DFT results

Crystal  Symmetry  Method  Wavenumber of the lowest-lying optical phonon at the Brillouin zone centre (negative if imaginary) [cm-1]
hexagonal KO (potassium peroxide)  P-6m2  r2SCAN  107.8